First-principles data

When Hf_Mo in Ta7Mo in P4/mmm, tetragonal (substituted fraction x = 1/4) is calculated with PET-OMat-S (machine-learned potential), the substitution energy E_sub is 0.48 eV.